Task: estimate the r2SCAN result for a Zn atom (bonded to 4 O; 3.55 Å from the defect) at an O vacancy (charge 0; the missing O was bonded to 2 In and 2 Zn; nearest metals In at 1.7 Å, Zn at 2.3 Å, In at 2.5 Å, Zn at 2.6 Å and Zn at 3.1 Å) in amorphous In-Zn mixed oxide with a molar In-to-Zn ratio of 1:3 (remark: not checked against measurements; a learned potential made the glass; it may ionize in a larger cell; includes a lasting rearrangement of the glass; with the core hole its sign may differ).
Answer: initial-state Zn 1s binding-energy shift (relative to its element's mean in the defect-free film) -0.33 eV and initial-state Zn 1s binding-energy shift (relative to the same atom without the defect) -0.29 eV

Task: estimate the r2SCAN result for a Zn atom (bonded to 4 O; 3.67 Å from the defect) at interstitial H (charge +1; as a hydroxyl; nearest metals In at 2.6 Å, In at 2.8 Å, Ga at 2.8 Å, In at 2.9 Å and Ga at 3.1 Å) in a-In–Ga–Zn–O with cation ratio In:Ga:Zn = 2:1:1 (remark: not checked against measurements; a learned potential made the glass; without the cell's charged background, about 0.2 eV higher per unit of positive charge; with the core hole its sign may differ).
Answer: initial-state Zn 1s binding-energy shift (relative to its element's mean in the defect-free film) 0.27 eV and initial-state Zn 1s binding-energy shift (relative to the same atom without the defect) 0.03 eV